We ran r2SCAN+D3(BJ) on HfTi2SiO8 [Cmm2] and found that its formation energy from the elements is -3.27 eV/atom.

When HgZn2Te3 [Imm2] is calculated with HSE, the formation energy from the elements is -0.50 eV/atom.

When BaSn2O3 [Pca21] is calculated with SCAN (remark: doubtful: it includes the strain energy of another functional's geometry), the formation energy from the elements is -1.97 eV/atom.

We ran r2SCAN+rVV10 on Ru3GeSi2 [P4/mmm] (remark: doubtful: it includes the strain energy of another functional's geometry) and found that its formation energy from the elements is -0.50 eV/atom.